α-quartz O2Si, pair made of a P substitutional on Si and a missing Si atom, charge state 0, total spin 1/2, approximate point group C1
functional: DD-PBE0 on HSE06 geometries
net spin on all the O atoms: 1.00 electrons
net spin on all the P atoms: 0.00 electrons
net spin on all the Si atoms: 0.00 electrons